Co3Sn2Se2 (R-3m) / r2SCAN / interband ε2 (3 eV): 16 / interband ε2 (5 eV): 11
Y4SnGe2 (I-42d) / HSE06 / calculated band gap: 0.0 eV
Sc₃MgC (C2/m) / r2SCAN / site moments (C): -0.04 μB
SrAgBi (P6₃/mmc) / r²SCAN+rVV10 / formation energy: -0.7 eV per atom